Simulation summary

BaPdSi in P213 by PBE => mass density 5.93 g/cc, energy relative to the most stable decomposition products -108 meV/atom, cohesion energy 4.13 eV per atom, D(EF) 0.24 per eV per atom
IrBi₃S₆ in R3 by vdW-DF3-opt2 => mass density 6.97 g/cc, energy relative to the most stable decomposition products 123 meV/atom
Sr₂AsF in Cmcm by r2SCAN => mass density 4.31 g/cc, energy relative to the most stable decomposition products -3 meV/atom, cohesion energy 4.27 eV per atom
Fe₂YBaO₅ in P4/mmm by PBE => mass density 5.99 g/cc, energy relative to the most stable decomposition products 86 meV/atom, cohesion energy 5.70 eV per atom, D(EF) 0.56 per eV per atom
Ti4Co4Be2Si5 in I4/mmm by r2SCAN => mass density 5.32 g/cc, energy relative to the most stable decomposition products 17 meV/atom, cohesion energy 5.22 eV per atom, D(EF) 0.60 per eV per atom
BiYI₆ in P312 by r²SCAN+D4 => mass density 5.01 g/cc, energy relative to the most stable decomposition products 0 meV/atom
Ta2V3Ga in P63/mmc by r2SCAN => mass density 10.86 g/cc, energy relative to the most stable decomposition products 21 meV/atom, cohesion energy 5.66 eV per atom, D(EF) 1.12 per eV per atom
LuCu3ZnS4 in Pmc21 by r2SCAN => mass density 5.83 g/cc, energy relative to the most stable decomposition products 52 meV/atom, cohesion energy 4.19 eV per atom